First-principles data

MgNiP2O7 (C2), N at the O position (site 1 of 4), substituted fraction x = 1/21 | PBEsol (remark: doubtful: the moment doesn't fit the electron count, so bands are partly filled on this k-mesh) | calculated width of the largest electronic gap close to EF: 2.455 eV | calculated energy of the lowest unoccupied state relative to the highest occupied state: 0.000 eV
YbAg2Si2 (I4/mmm), (100) surface, 6.2 Å film | HISS (remark: doubtful: it includes the strain energy of another functional's geometry) | surface energy per unit area: 1.20 J m⁻²